[DFT-r2SCAN] tetragonal SnAgBaNaS4 (space group I-4), pressure: 1 GPa (remark: without LO-TO splitting): highest zone-center phonon frequency = 355 cm-1
[DFT-r2SCAN] orthorhombic Al2RhRu2Ti (space group Cmmm): lowest optical phonon at the zone centre (negative if imaginary) = 136.3 cm⁻¹